DFT results

Crystal  Case  Theory  Remark  Classical capture barrier from the configuration-coordinate curves (hole capture at charge -2) [eV]
monoclinic HfO2  Pd substitutional on Hf, net spin 1 μB at charge -1 and 0 μB at charge -2, in a metastable form at charge -1  r²SCAN  a lower electronic state was found; the carrier changes its orbital on the way; the host also self-traps holes; from an extrapolated curve; such barriers missed their lab check, and real ones can be far lower  0.07